Relaxed structures from a DFT study of Ga on Sb's site next to interstitial H in GaSb (F-43m)

They can include metastable forms and reference structures, such as a clean host or a free molecule. Learned potentials proposed many of the starting structures, and made any amorphous part.

A periodic cell (Ga129HSb127, charge -1), relaxed in HSE06:
257
Lattice="-12.2811 12.2811 12.2811 12.2811 -12.2811 12.2811 12.2811 12.2811 -12.2811" pbc="T T T"
Sb 10.746 10.745 -10.744
Ga 9.212 9.211 -9.206
Sb 7.675 10.747 -7.674
Sb 13.815 10.744 -7.675
Ga 9.211 6.14 -6.136
Ga 6.137 9.214 -6.136
Ga 12.279 9.21 -6.138
Ga 9.212 12.284 -6.141
Ga 6.143 15.353 -6.139
Sb 4.604 4.607 -4.605
Sb 7.674 7.677 -4.604
Sb 13.816 7.678 -4.602
Sb 4.605 10.746 -4.599
Sb 10.744 10.747 -4.605
Sb 7.678 13.816 -4.607
Sb 4.605 16.884 -4.602
Ga 3.068 3.074 -3.068
Ga 9.21 3.073 -3.072
Ga 6.136 6.145 -3.066
Ga 12.278 6.141 -3.072
Ga 18.417 6.137 -3.074
Ga 9.206 9.215 -3.066
Ga 15.348 9.212 -3.068
Ga 6.136 12.294 -3.066
Ga 3.087 15.331 -3.062
Sb 4.603 1.537 -1.533
Sb 1.535 4.61 -1.533
Sb 7.675 4.606 -1.535
Sb 13.816 4.604 -1.54
Sb 4.605 7.682 -1.534
Sb 10.745 7.676 -1.535
Sb 7.669 10.746 -1.534
Sb 1.563 10.756 -1.516
Sb 4.595 13.788 -1.516
Sb 10.741 13.816 -1.533
Sb 7.672 16.883 -1.531
Sb 4.605 19.954 -1.533
Ga 3.07 0 0.002
Ga 9.212 0.002 -0.003
Ga 15.348 0.003 -0.005
Ga 21.492 0 0.002
Ga 0.002 3.074 0.002
Ga 6.138 3.074 0.001
Ga 12.283 3.068 -0.004
Ga 18.419 3.069 -0.004
Ga 9.216 6.135 0.002
Ga 15.349 6.139 -0.003
Ga 3.066 6.153 0.004
Ga 6.147 9.203 0.014
Ga 12.277 9.212 0.001
Ga 9.198 12.285 0.004
Ga 6.119 15.354 -0.002
Ga 3.087 18.414 0.021
Ga 0.001 21.49 0.002
Ga 3.007 12.344 0.085
H 0.766 14.589 0.767
Sb 4.605 -1.537 1.535
Sb 10.747 -1.533 1.534
Sb 16.879 -1.528 1.536
Sb 1.535 1.536 1.536
Sb 7.675 1.536 1.534
Sb 13.816 1.535 1.534
Sb 19.956 1.537 1.535
Sb -1.534 4.61 1.536
Sb 4.603 4.611 1.534
Sb 10.751 4.6 1.535
Sb 16.884 4.603 1.534
Sb 1.536 7.692 1.537
Sb 7.686 7.665 1.536
Sb 13.815 7.676 1.534
Sb 4.61 10.741 1.514
Sb 10.74 10.748 1.534
Sb 7.659 13.814 1.537
Sb 1.535 19.955 1.536
Sb -1.517 10.756 1.563
Sb 4.595 16.868 1.563
Ga 1.753 13.598 1.754
Ga 0.084 12.344 3.008
Ga 3.007 15.266 3.008
Ga 9.212 -3.069 3.067
Ga 15.349 -3.07 3.072
Ga 0.001 0 3.071
Ga 6.14 -0.001 3.069
Ga 12.282 0 3.07
Ga 18.421 0.001 3.072
Ga -3.069 3.073 3.069
Ga 3.067 3.075 3.068
Ga 9.211 3.069 3.071
Ga 15.351 3.068 3.07
Ga 6.139 6.144 3.073
Ga 12.282 6.14 3.071
Ga 18.42 6.138 3.067
Ga 0.003 6.153 3.067
Ga 3.076 9.233 3.077
Ga 9.207 9.211 3.073
Ga 6.118 12.275 3.077
Ga 12.276 12.284 3.068
Ga -3.063 15.331 3.088
Ga 9.198 15.348 3.067
Ga 0.02 18.414 3.088
Ga 6.136 18.418 3.058
Ga 3.071 21.487 3.072
Sb 10.744 -4.606 4.605
Sb 16.885 -4.605 4.607
Sb 7.675 -1.537 4.605
Sb 13.815 -1.535 4.608
Sb -1.534 1.537 4.603
Sb 4.598 1.534 4.599
Sb 10.746 1.534 4.606
Sb 16.886 1.535 4.608
Sb -4.605 4.607 4.605
Sb 1.533 4.611 4.604
Sb 7.674 4.605 4.604
Sb 13.817 4.605 4.606
Sb -1.535 7.682 4.606
Sb 4.603 7.678 4.604
Sb 10.746 7.677 4.604
Sb -4.6 10.746 4.606
Sb 1.513 10.741 4.611
Sb 7.673 10.748 4.604
Sb -1.517 13.788 4.596
Sb 4.61 13.838 4.611
Sb 10.74 13.817 4.604
Sb -4.603 16.884 4.606
Sb 1.563 16.868 4.596
Sb 7.669 16.886 4.606
Sb -1.533 19.954 4.606
Sb 4.605 19.951 4.606
Ga 6.137 -3.074 6.138
Ga 12.279 -3.073 6.142
Ga 3.068 -0.001 6.141
Ga 9.212 -0.004 6.141
Ga 15.353 -0.002 6.145
Ga 0 3.074 6.139
Ga 6.13 3.071 6.131
Ga 12.282 3.069 6.142
Ga -3.067 6.145 6.137
Ga 3.072 6.144 6.14
Ga 9.209 6.142 6.139
Ga 15.355 6.139 6.141
Ga -6.137 9.214 6.138
Ga 0.013 9.204 6.148
Ga 6.139 9.212 6.14
Ga 12.28 9.221 6.13
Ga -3.067 12.294 6.137
Ga 3.076 12.275 6.118
Ga 9.207 12.279 6.14
Ga 6.148 15.337 6.149
Ga -6.14 15.353 6.144
Ga -0.003 15.354 6.12
Ga 3.057 18.418 6.136
Sb 10.745 -7.675 7.676
Sb 7.674 -4.607 7.675
Sb 13.816 -4.609 7.674
Sb 4.604 -1.537 7.676
Sb 10.748 -1.536 7.679
Sb 1.533 1.536 7.676
Sb 7.658 1.531 7.659
Sb 13.816 1.535 7.678
Sb -1.536 4.606 7.676
Sb 4.603 4.605 7.675
Sb 10.743 4.607 7.673
Sb -4.605 7.677 7.675
Sb 1.535 7.665 7.687
Sb 7.674 7.676 7.675
Sb 13.819 7.694 7.658
Sb -7.675 10.747 7.676
Sb -1.535 10.746 7.67
Sb 4.603 10.748 7.673
Sb 10.746 10.748 7.675
Sb -4.608 13.816 7.679
Sb 1.536 13.814 7.66
Sb 7.686 13.815 7.687
Sb -1.532 16.883 7.673
Sb 4.605 16.885 7.67
Ga 9.216 -9.212 9.217
Ga 12.278 -6.138 9.211
Ga 9.211 -3.074 9.212
Ga 15.338 -3.066 9.215
Ga -0.004 0.002 9.213
Ga 6.14 -0.004 9.213
Ga 12.301 -0.017 9.219
Ga -3.073 3.073 9.211
Ga 3.07 3.069 9.212
Ga 9.185 3.068 9.186
Ga -6.137 6.14 9.212
Ga 0.001 6.135 9.217
Ga 6.138 6.142 9.21
Ga 12.283 6.167 9.185
Ga -9.207 9.211 9.213
Ga -3.067 9.215 9.207
Ga 3.072 9.211 9.208
Ga 9.209 9.213 9.21
Ga -6.142 12.284 9.213
Ga 0.003 12.285 9.199
Ga 6.139 12.279 9.208
Ga 3.066 15.348 9.199
Sb 7.675 -7.675 10.745
Sb 4.604 -4.606 10.745
Sb 1.533 -1.533 10.748
Sb 7.678 -1.536 10.749
Sb 4.605 1.534 10.747
Sb 10.703 1.518 10.704
Sb 7.672 4.607 10.744
Sb 13.833 4.649 10.703
Sb -1.536 7.676 10.745
Sb 4.603 7.677 10.747
Sb 10.743 7.679 10.744
Sb -10.745 10.745 10.747
Sb -4.606 10.747 10.745
Sb 1.533 10.748 10.741
Sb 7.674 10.748 10.747
Sb -1.534 13.816 10.741
Sb 4.603 13.818 10.741
Sb 10.751 -10.746 10.752
Sb 10.749 -4.602 10.75
Sb 1.535 4.6 10.751
Ga 12.11 3.241 12.111
Ga 9.21 -6.138 12.279
Ga 6.141 -3.073 12.28
Ga 12.278 -3.049 12.279
Ga 3.07 0 12.283
Ga 9.218 -0.017 12.302
Ga -0.004 3.068 12.283
Ga 6.141 3.069 12.283
Ga -3.073 6.141 12.279
Ga 3.07 6.14 12.283
Ga 9.184 6.167 12.283
Ga -6.139 9.21 12.28
Ga 0 9.213 12.278
Ga 6.13 9.221 12.281
Sb 7.673 -4.609 13.817
Sb 4.607 -1.535 13.816
Sb 1.533 1.535 13.816
Sb 7.677 1.535 13.817
Sb -1.541 4.604 13.817
Sb 4.605 4.605 13.818
Sb 10.702 4.649 13.834
Sb -4.603 7.678 13.817
Sb 1.533 7.676 13.816
Sb 7.657 7.694 13.82
Ga 9.214 -3.066 15.339
Ga -0.004 6.139 15.35
Ga 3.071 -3.07 15.35
Ga 6.144 -0.002 15.353
Ga 3.07 3.068 15.352
Ga 6.14 6.139 15.356
Sb 4.606 -4.605 16.886
Sb 1.535 -1.528 16.88
Sb 4.607 1.535 16.887
Sb 1.533 4.603 16.884
Ga 3.071 0.001 18.422
Ga -0.004 3.069 18.42
Ga -3.075 6.137 18.418
Ga 3.066 6.138 18.421
Sb 1.534 1.537 19.957
Ga 0.001 0 21.493

A periodic cell (Ga129HSb127, charge -1), relaxed in DD-r2SCAN (6.5% exact exchange):
257
Lattice="-12.2438 12.2438 12.2438 12.2438 -12.2438 12.2438 12.2438 12.2438 -12.2438" pbc="T T T"
Sb 10.714 10.712 -10.711
Ga 9.185 9.182 -9.177
Sb 13.774 10.71 -7.651
Sb 7.653 10.713 -7.65
Ga 9.184 6.12 -6.117
Ga 6.119 9.185 -6.117
Ga 12.242 9.181 -6.118
Ga 9.184 12.247 -6.122
Ga 6.125 15.306 -6.12
Sb 4.591 4.592 -4.59
Sb 7.652 7.653 -4.589
Sb 13.775 7.653 -4.588
Sb 4.591 10.713 -4.584
Sb 10.712 10.713 -4.59
Sb 7.655 13.773 -4.592
Sb 4.592 16.832 -4.587
Ga 3.059 3.063 -3.058
Ga 9.183 3.063 -3.062
Ga 6.117 6.126 -3.056
Ga 12.241 6.121 -3.062
Ga 18.361 6.117 -3.064
Ga 9.178 9.187 -3.056
Ga 15.301 9.183 -3.058
Ga 6.116 12.256 -3.054
Ga 3.078 15.283 -3.052
Sb 4.59 1.531 -1.528
Sb 1.531 4.596 -1.528
Sb 7.653 4.592 -1.53
Sb 13.775 4.589 -1.534
Sb 4.591 7.658 -1.528
Sb 10.712 7.652 -1.53
Sb 1.559 10.725 -1.508
Sb 7.646 10.713 -1.528
Sb 4.579 13.745 -1.508
Sb 10.709 13.773 -1.528
Sb 7.649 16.83 -1.525
Sb 4.592 19.892 -1.527
Ga 3.061 -0.001 0.003
Ga 9.185 0.001 -0.002
Ga 15.302 0.002 -0.004
Ga 21.427 -0.001 0.002
Ga 0.002 3.064 0.003
Ga 6.12 3.064 0.002
Ga 12.246 3.058 -0.003
Ga 18.364 3.059 -0.003
Ga 3.057 6.133 0.004
Ga 9.188 6.116 0.003
Ga 15.303 6.119 -0.002
Ga 6.127 9.177 0.015
Ga 12.24 9.184 0.002
Ga 9.171 12.247 0.004
Ga 6.101 15.306 -0.001
Ga 3.078 18.357 0.022
Ga 0.002 21.424 0.002
Ga 2.992 12.312 0.092
H 0.765 14.541 0.766
Sb 4.592 -1.533 1.531
Sb 10.715 -1.529 1.53
Sb 16.829 -1.525 1.532
Sb 1.531 1.531 1.531
Sb 7.652 1.53 1.53
Sb 13.774 1.53 1.53
Sb 19.896 1.531 1.531
Sb -1.529 4.596 1.532
Sb 4.59 4.596 1.53
Sb 10.718 4.586 1.531
Sb 16.833 4.589 1.53
Sb 7.662 7.642 1.532
Sb 1.532 7.668 1.533
Sb 13.774 7.652 1.53
Sb 4.593 10.711 1.51
Sb 10.708 10.714 1.53
Sb 7.636 13.772 1.533
Sb 1.531 19.893 1.532
Sb -1.509 10.725 1.56
Sb 4.579 16.813 1.56
Ga 1.745 13.561 1.745
Ga 0.092 12.312 2.993
Ga 2.993 15.213 2.994
Ga 6.116 18.359 3.049
Ga 15.304 -3.062 3.063
Ga 0.002 -0.001 3.062
Ga 6.122 -0.002 3.061
Ga 12.246 -0.001 3.062
Ga 18.366 0.001 3.063
Ga -3.059 3.063 3.06
Ga 3.058 3.065 3.059
Ga 9.184 3.059 3.062
Ga 15.305 3.058 3.062
Ga 0.003 6.133 3.058
Ga 6.121 6.124 3.064
Ga 12.245 6.121 3.062
Ga 18.365 6.12 3.058
Ga 3.067 9.205 3.067
Ga 9.18 9.183 3.064
Ga 6.099 12.237 3.068
Ga 12.239 12.246 3.059
Ga -3.053 15.283 3.079
Ga 9.171 15.301 3.058
Ga 0.021 18.357 3.079
Ga 3.063 21.421 3.064
Sb 10.712 -4.593 4.592
Sb 16.835 -4.592 4.594
Sb 7.653 -1.533 4.592
Sb 13.774 -1.532 4.595
Sb -1.529 1.531 4.59
Sb 4.585 1.529 4.586
Sb 10.714 1.529 4.593
Sb 16.836 1.53 4.595
Sb -4.591 4.592 4.592
Sb 1.529 4.596 4.59
Sb 7.651 4.59 4.59
Sb 13.776 4.59 4.593
Sb -1.529 7.658 4.592
Sb 4.589 7.655 4.59
Sb 10.714 7.653 4.59
Sb -4.585 10.713 4.592
Sb 1.509 10.711 4.594
Sb 7.649 10.715 4.59
Sb -1.508 13.745 4.579
Sb 4.594 13.795 4.595
Sb 10.708 13.775 4.591
Sb -4.588 16.832 4.593
Sb 1.559 16.813 4.58
Sb 7.646 16.833 4.592
Sb -1.528 19.892 4.593
Sb 4.591 19.889 4.592
Ga 15.301 -6.124 6.122
Ga 6.119 -3.066 6.12
Ga 12.242 -3.065 6.124
Ga 3.06 -0.002 6.123
Ga 9.185 -0.005 6.123
Ga 15.307 -0.002 6.127
Ga 0.001 3.064 6.121
Ga 6.112 3.061 6.113
Ga 12.245 3.059 6.124
Ga -3.057 6.126 6.118
Ga 3.063 6.124 6.122
Ga 9.182 6.122 6.121
Ga 15.309 6.119 6.123
Ga -6.118 9.185 6.12
Ga 0.014 9.177 6.128
Ga 6.121 9.183 6.122
Ga 12.243 9.192 6.113
Ga 3.067 12.237 6.1
Ga 9.18 12.241 6.122
Ga -3.055 12.256 6.117
Ga -6.121 15.306 6.126
Ga -0.002 15.306 6.101
Ga 6.128 15.29 6.129
Ga 3.048 18.359 6.117
Sb 7.636 1.526 7.637
Sb 13.778 7.668 7.637
Sb -1.529 10.713 7.647
Sb 1.532 13.772 7.637
Sb -1.526 16.83 7.65
Sb 4.591 16.833 7.647
Sb 10.712 -7.653 7.653
Sb 7.652 -4.593 7.652
Sb 13.775 -4.594 7.652
Sb 4.591 -1.533 7.653
Sb 10.716 -1.532 7.657
Sb 1.529 1.53 7.653
Sb 13.775 1.529 7.655
Sb -1.531 4.592 7.653
Sb 4.59 4.59 7.652
Sb 10.712 4.592 7.651
Sb 1.531 7.642 7.663
Sb -4.59 7.652 7.653
Sb 7.652 7.652 7.653
Sb -7.65 10.713 7.653
Sb 4.589 10.715 7.65
Sb 10.714 10.714 7.652
Sb -4.592 13.773 7.655
Sb 7.662 13.773 7.663
Ga 9.188 -9.185 9.189
Ga 12.241 -6.12 9.184
Ga 9.184 -3.066 9.185
Ga 15.292 -3.056 9.189
Ga -0.003 0.001 9.186
Ga 6.122 -0.005 9.186
Ga 12.265 -0.018 9.192
Ga -3.063 3.063 9.184
Ga 3.061 3.059 9.184
Ga 9.159 3.057 9.16
Ga -6.118 6.12 9.185
Ga 0.002 6.116 9.189
Ga 6.12 6.122 9.183
Ga 12.247 6.145 9.16
Ga -9.178 9.182 9.186
Ga -3.057 9.187 9.179
Ga 3.063 9.183 9.181
Ga 9.182 9.184 9.183
Ga -6.122 12.246 9.185
Ga 0.003 12.247 9.172
Ga 6.121 12.241 9.181
Ga 3.057 15.301 9.172
Sb 10.718 -10.714 10.719
Sb 7.653 -7.653 10.713
Sb 4.591 -4.593 10.713
Sb 10.717 -4.589 10.718
Sb 1.529 -1.529 10.716
Sb 7.656 -1.532 10.717
Sb 4.592 1.529 10.715
Sb 10.673 1.511 10.674
Sb 1.53 4.586 10.719
Sb 7.65 4.592 10.713
Sb 13.793 4.631 10.674
Sb -1.531 7.652 10.713
Sb 4.59 7.653 10.715
Sb 10.712 7.654 10.713
Sb -10.712 10.712 10.715
Sb -4.591 10.713 10.713
Sb 1.529 10.714 10.709
Sb 7.651 10.714 10.715
Sb -1.529 13.773 10.709
Sb 4.59 13.775 10.709
Ga 12.076 3.227 12.078
Ga 9.183 -6.12 12.242
Ga 6.123 -3.065 12.243
Ga 12.242 -3.04 12.243
Ga 3.061 -0.001 12.247
Ga -0.004 3.058 12.247
Ga 6.123 3.059 12.246
Ga -3.063 6.121 12.242
Ga 3.061 6.12 12.246
Ga 9.159 6.145 12.247
Ga -6.119 9.181 12.243
Ga 0.001 9.184 12.241
Ga 6.112 9.192 12.244
Ga 9.191 -0.018 12.266
Sb 7.651 -4.594 13.776
Sb 4.594 -1.532 13.775
Sb 1.529 1.53 13.775
Sb 7.654 1.529 13.776
Sb -1.535 4.589 13.776
Sb 4.592 4.59 13.776
Sb 10.673 4.631 13.794
Sb -4.589 7.653 13.776
Sb 1.529 7.652 13.775
Sb 7.636 7.668 13.779
Ga 3.062 -3.062 15.304
Ga 9.189 -3.056 15.292
Ga 6.126 -0.002 15.307
Ga 3.061 3.058 15.306
Ga -0.003 6.119 15.304
Ga 6.122 6.119 15.31
Ga -3.059 9.183 15.302
Sb 4.593 -4.592 16.835
Sb 1.531 -1.525 16.83
Sb 4.594 1.53 16.837
Sb 1.529 4.589 16.834
Ga 3.062 0.001 18.367
Ga -0.004 3.059 18.365
Ga -3.065 6.117 18.362
Sb 1.53 1.531 19.897
Ga 0.001 -0.001 21.428

A periodic cell (Ga129HSb127, charge -1), relaxed in r2SCAN:
257
Lattice="-12.2643 12.2643 12.2643 12.2643 -12.2643 12.2643 12.2643 12.2643 -12.2643" pbc="T T T"
Sb 10.732 10.73 -10.729
Ga 9.2 9.197 -9.193
Ga 15.332 9.193 -9.195
Sb 7.665 10.731 -7.662
Sb 13.797 10.728 -7.664
Ga 9.199 6.131 -6.127
Ga 6.129 9.201 -6.127
Ga 12.263 9.197 -6.128
Ga 9.2 12.267 -6.132
Ga 6.135 15.331 -6.13
Sb 4.599 4.6 -4.597
Sb 7.664 7.665 -4.597
Sb 13.798 7.666 -4.596
Sb 4.599 10.731 -4.591
Sb 10.73 10.731 -4.597
Sb 7.667 13.796 -4.599
Sb 4.6 16.86 -4.595
Ga 3.064 3.069 -3.063
Ga 9.198 3.068 -3.067
Ga 6.128 6.136 -3.061
Ga 12.262 6.132 -3.067
Ga 18.392 6.127 -3.07
Ga 9.194 9.202 -3.061
Ga 15.327 9.198 -3.064
Ga 6.126 12.277 -3.059
Ga 3.084 15.309 -3.057
Sb 4.597 1.534 -1.53
Sb 1.533 4.603 -1.53
Sb 7.665 4.6 -1.532
Sb 13.798 4.597 -1.537
Sb 4.599 7.671 -1.531
Sb 10.73 7.664 -1.533
Sb 1.562 10.744 -1.509
Sb 7.658 10.731 -1.531
Sb 4.586 13.768 -1.509
Sb 10.726 13.796 -1.53
Sb 7.662 16.859 -1.528
Sb 4.6 19.925 -1.529
Ga 3.067 -0.001 0.003
Ga 9.2 0.001 -0.002
Ga 15.328 0.002 -0.004
Ga 21.463 -0.001 0.002
Ga 0.002 3.069 0.003
Ga 6.131 3.069 0.002
Ga 12.266 3.063 -0.003
Ga 18.395 3.064 -0.003
Ga 3.062 6.144 0.004
Ga 9.204 6.126 0.003
Ga 15.329 6.13 -0.002
Ga 6.138 9.192 0.015
Ga 12.261 9.199 0.002
Ga 9.186 12.268 0.004
Ga 6.111 15.332 -0.001
Ga 3.084 18.388 0.022
Ga 0.001 21.46 0.002
Ga 2.997 12.333 0.094
H 0.766 14.565 0.767
Sb 4.6 -1.536 1.534
Sb 10.733 -1.532 1.533
Sb 16.857 -1.527 1.535
Sb 1.533 1.534 1.534
Sb 7.665 1.533 1.532
Sb 13.798 1.532 1.533
Sb 19.929 1.534 1.534
Sb -1.531 4.603 1.534
Sb 4.597 4.604 1.533
Sb 10.736 4.593 1.534
Sb 16.862 4.597 1.533
Sb 1.535 7.681 1.536
Sb 7.674 7.655 1.535
Sb 13.797 7.665 1.533
Sb 4.6 10.729 1.512
Sb 10.726 10.732 1.533
Sb 7.649 13.795 1.536
Sb 1.534 19.927 1.534
Sb -1.51 10.744 1.562
Sb 4.586 16.84 1.562
Ga 1.746 13.583 1.747
Ga 0.093 12.333 2.998
Ga 2.997 15.236 2.997
Ga 15.329 -3.067 3.068
Ga 0.002 -0.001 3.067
Ga 6.133 -0.002 3.066
Ga 12.266 -0.001 3.067
Ga 18.397 0.001 3.068
Ga -3.064 3.068 3.065
Ga 3.064 3.07 3.064
Ga 9.199 3.064 3.067
Ga 15.331 3.063 3.067
Ga 0.003 6.144 3.063
Ga 6.132 6.135 3.069
Ga 12.266 6.131 3.067
Ga 18.396 6.13 3.064
Ga 3.072 9.22 3.073
Ga 9.195 9.198 3.069
Ga 6.11 12.258 3.073
Ga 12.26 12.266 3.064
Ga -3.058 15.309 3.085
Ga 9.186 15.326 3.063
Ga 0.021 18.388 3.085
Ga 6.126 18.39 3.053
Sb 10.73 -4.601 4.6
Sb 16.863 -4.6 4.602
Sb 7.665 -1.536 4.599
Sb 13.797 -1.534 4.602
Sb -1.531 1.534 4.598
Sb 4.593 1.532 4.594
Sb 10.732 1.531 4.601
Sb 16.864 1.532 4.602
Sb -4.598 4.6 4.6
Sb 1.532 4.604 4.598
Sb 7.664 4.598 4.598
Sb 13.799 4.598 4.601
Sb -1.532 7.671 4.6
Sb 4.597 7.668 4.598
Sb 10.732 7.666 4.598
Sb -4.592 10.731 4.6
Sb 1.511 10.729 4.601
Sb 7.662 10.733 4.598
Sb -1.51 13.768 4.587
Sb 4.6 13.818 4.601
Sb 10.726 13.798 4.598
Sb 1.562 16.84 4.586
Sb -4.595 16.86 4.601
Sb 7.658 16.861 4.6
Sb -1.53 19.925 4.601
Sb 4.599 19.922 4.6
Ga 15.327 -6.134 6.133
Ga 6.129 -3.071 6.13
Ga 12.263 -3.07 6.134
Ga 3.065 -0.002 6.133
Ga 9.2 -0.005 6.133
Ga 15.332 -0.003 6.138
Ga 0.001 3.069 6.131
Ga 6.123 3.066 6.123
Ga 12.266 3.064 6.135
Ga -3.062 6.136 6.128
Ga 3.068 6.135 6.133
Ga 9.198 6.132 6.132
Ga 15.335 6.13 6.133
Ga -6.128 9.201 6.13
Ga 0.014 9.192 6.138
Ga 6.131 9.198 6.132
Ga 12.264 9.207 6.123
Ga -3.06 12.277 6.127
Ga 3.072 12.258 6.111
Ga 9.195 12.262 6.132
Ga -6.131 15.331 6.136
Ga -0.002 15.332 6.112
Ga 6.137 15.315 6.138
Ga 3.053 18.39 6.127
Sb 7.649 1.529 7.649
Sb 13.801 7.681 7.65
Sb 1.535 13.795 7.65
Sb 10.73 -7.665 7.666
Sb 7.664 -4.601 7.665
Sb 13.798 -4.602 7.665
Sb 4.599 -1.536 7.666
Sb 10.734 -1.535 7.67
Sb 1.532 1.533 7.666
Sb 13.798 1.532 7.668
Sb -1.533 4.6 7.666
Sb 4.597 4.598 7.665
Sb 10.73 4.6 7.663
Sb -4.598 7.665 7.665
Sb 1.534 7.655 7.675
Sb 7.665 7.665 7.665
Sb -7.663 10.731 7.666
Sb -1.532 10.731 7.659
Sb 4.597 10.733 7.663
Sb 10.732 10.733 7.665
Sb -4.6 13.796 7.668
Sb 7.674 13.796 7.675
Sb -1.529 16.859 7.663
Sb 4.599 16.861 7.659
Ga 9.203 -9.201 9.204
Ga 12.261 -6.131 9.199
Ga 9.199 -3.071 9.2
Ga 15.317 -3.06 9.205
Ga -0.003 0.001 9.201
Ga 6.133 -0.005 9.201
Ga 12.285 -0.018 9.207
Ga -3.068 3.068 9.199
Ga 3.066 3.064 9.2
Ga 9.174 3.062 9.175
Ga -6.128 6.131 9.2
Ga 0.002 6.126 9.205
Ga 6.131 6.132 9.198
Ga 12.267 6.156 9.175
Ga -9.194 9.197 9.201
Ga -3.062 9.202 9.195
Ga 3.068 9.198 9.196
Ga 9.197 9.199 9.198
Ga -6.133 12.267 9.201
Ga 0.003 12.268 9.187
Ga 6.132 12.262 9.196
Ga 3.062 15.326 9.187
Sb 10.736 -10.732 10.737
Sb 7.665 -7.665 10.731
Sb 4.599 -4.601 10.731
Sb 10.735 -4.596 10.736
Sb 1.532 -1.532 10.734
Sb 7.669 -1.535 10.735
Sb 4.6 1.531 10.733
Sb 10.691 1.514 10.692
Sb 1.533 4.593 10.737
Sb 7.663 4.6 10.731
Sb 13.816 4.639 10.691
Sb -1.533 7.664 10.731
Sb 4.597 7.665 10.733
Sb 10.73 7.667 10.731
Sb -10.73 10.73 10.733
Sb -4.598 10.731 10.731
Sb 1.532 10.732 10.727
Sb 7.664 10.733 10.733
Sb -1.531 13.796 10.727
Sb 4.597 13.798 10.727
Ga 12.097 3.234 12.097
Ga 9.198 -6.131 12.262
Ga 6.133 -3.07 12.264
Ga 12.262 -3.045 12.263
Ga 3.066 -0.001 12.267
Ga 9.206 -0.018 12.286
Ga -0.004 3.063 12.267
Ga 6.134 3.064 12.267
Ga -3.068 6.132 12.262
Ga 3.066 6.131 12.267
Ga 9.174 6.156 12.268
Ga -6.129 9.197 12.264
Ga 0.001 9.199 12.261
Ga 6.122 9.207 12.265
Sb 7.664 -4.602 13.799
Sb 4.601 -1.534 13.798
Sb 1.532 1.532 13.798
Sb 7.667 1.532 13.799
Sb -1.538 4.597 13.799
Sb 4.6 4.598 13.8
Sb 10.691 4.639 13.817
Sb -4.597 7.665 13.799
Sb 1.532 7.665 13.798
Sb 7.649 7.681 13.802
Ga 3.067 -3.067 15.33
Ga 9.204 -3.06 15.318
Ga 6.137 -0.002 15.333
Ga 3.066 3.063 15.332
Ga -0.003 6.13 15.329
Ga 6.133 6.13 15.336
Ga -3.064 9.198 15.328
Sb 4.601 -4.6 16.864
Sb 1.534 -1.527 16.858
Sb 4.601 1.533 16.865
Sb 1.532 4.597 16.862
Ga 3.067 0.001 18.398
Ga -0.004 3.064 18.396
Ga -3.071 6.127 18.393
Sb 1.533 1.534 19.93
Ga 0.001 -0.001 21.464
